Formula, Symmetry, System, Theory, Four-phonon scattering fraction for heat-carrying modes at 300 K from the Boltzmann transport equation with r2SCAN [%], "Phonon mean free path at which the normalized cumulative κ_L reaches 0.5 (BTE with r2SCAN, T = 300 K) [nm]"
GaY2Te, R-3m, temperature: 300, r2SCAN, 6.5, 19.2